| Compound | Space group | System | Functional | Remark | top zone-centre optical mode [cm⁻¹] |
|---|---|---|---|---|---|
| ordered Mg0.5Zn0.5S0.25Se0.75 | R3m | with the lattice vectors of Cd2Zn2SSe3 | r²SCAN | without LO-TO splitting | 348 |